First-principles data

* Ba3Ir2O9 [P-3m1, #164], ion: Cu, by: interstitial, directions: 1: a search for hops corrected in HSE06 (with a learned potential, which alone relaxed some or all structures) lowest barrier to long-range interstitial Cu migration with the HSE06 hybrid functional 1.88 eV
* NiGa2O4 (nickel gallate) [Imma, #74]: r2SCAN+U+rVV10 formation energy -1.9 eV/atom
* Sn8W8O33 [P1, #1]: r2SCAN+U G-modulus 38 GPa, modulus of elasticity in tension 99 GPa
* Zr5In2C3H2 [P3m1, #156]: r2SCAN B_0 137 GPa
* K16B8O21 [P1]: HSE06 calculated E_g 5.3 eV
* Na23Ag(CN2)12 [Cm, #8]: r2SCAN mass per unit volume 2.42 g/cm^3, formation energy ΔE_cp relative to the most competing phases 21 meV/atom, atomization energy per atom 4.43 eV/atom
* alpha-lead tetrafluorostannate [P4/nmm, #129]: PBEsol total magnetic moment per atom 0.0 μB/atom
* Rb5Mn2O8(O2)2 [P-1]: r2SCAN formation energy -1.5 eV/atom
* Mg3WN4 [I-42m]: HSE06 formation energy -0.9 eV/atom
* Rb2CaCdF6 [P4/nbm, #125]: r2SCAN total magnetic moment per atom 0.0 μB/atom
* Sm5Ag2Sb (1 1 2) [I4/mcm, #140]: r2SCAN+rVV10 E_vac − E_F 3.0 eV
* Hf3SiO8 [I-42m]: the Bethe-Salpeter equation (on r2SCAN's bands) BSE-calculated electron–hole binding energy of the lowest-lying spin-singlet exciton 0.964 eV, energy separation from S_1 to the first bright excitonic state 415 meV, energy difference ΔE between the first non-dark singlet state and the lowest singlet state 311 meV, singlet–triplet exchange splitting of the lowest exciton 40.0 meV
* Ba3Zn3(TeO6)(PO4)2 [P321]: HSE06 calculated lowest direct bandgap 5.13 eV
* GaAs (gallium(III) arsenide): SCAN mass per unit volume 5.30 g/cm^3 [lab value: density 5.32 g/cm³ (cubic, 298 K)]
* Ti2TcBe [P4/mmm]: r2SCAN total magnetic moment per atom 0.0 μB/atom
* HoPdSb [F-43m, #216]: r2SCANh (remark: 4f levels left out) calculated E_g 0.6 eV